## orthorhombic CaSb<sub>9</sub>Sr<sub>11</sub> (Iba2)
HSE06 hybrid DFT results
computed bandgap: 0.00 eV

## orthorhombic La<sub>2</sub>PPd<sub>8</sub> (Amm2)
r2SCAN meta-GGA results
computed bandgap: 0.00 eV